Computed values

zinc blende SnGe, (001) plane strained biaxially by -3% by DFT (PBEsol) → calculated energy band gap 0.00 eV
wurtzite GaN in P63mc, +2.4% biaxial strain in the (10-10) plane, other dimensions held by HSE06@PBE → calculated energy band gap 2.44 eV; vs experimental value: unstrained GaN (wurtzite, P63mc): band gap = 3.42 eV
AlC in P63/mmc by DFT (PBE) → calculated energy band gap 0.00 eV
MgPbPAs in R3m by PW91 → calculated energy band gap 0.00 eV
SnSi3O8 in Pmmm, (001) plane strained biaxially by -2% by PBEsol+D3 → calculated energy band gap 3.39 eV
HfZr2SiO8 in Amm2 by HSE06 hybrid DFT → calculated energy band gap 5.12 eV
H2PbFe2As2O10 in C2/m, no spin by DFT-LDA → calculated energy band gap 0.00 eV
yttrium fluoride in Pm-3m, relaxed from Pm-3m by r2SCAN meta-GGA → calculated energy band gap 8.03 eV